{"compound": "ScNiAlO4", "space_group": "Imma, #74", "system": "neutral oxygen vacancy (V_O) (2-fold site), 28-atom cell", "method": "r2SCAN", "remark": "not the ground state; doubtful: a label or description may not fit the structure that was computed", "mean outward shift of the defect site's first shell of neighbours [Å]": 0.005}
{"compound": "Ti5Al2N3", "space_group": "R-3m, #166", "system": "zirconium-for-titanium substitution (Zr_Ti) (site 2 of 3), 1 in 20", "method": "HSE06", "density of states within about 0.4 eV of the Fermi level [states/eV per atom]": 0.351}
{"compound": "HfNiGa (10-10) surface", "space_group": "P-62m, #189", "system": "17.6 Å film", "method": "PBEsol", "work function [eV]": 4.07}
{"compound": "TiTa3Mn8", "space_group": "P3m1, #156", "system": "vanadium-for-tantalum substitution (next to 12 Mn, 3 Ta and 1 Ti), 1 in 9", "method": "PBEsol", "density of states within about 0.4 eV of the Fermi level [states/eV per atom]": 1.403, "largest spin moment on one atom [μB]": 0.000, "spin polarisation near the Fermi level [%]": 0.12}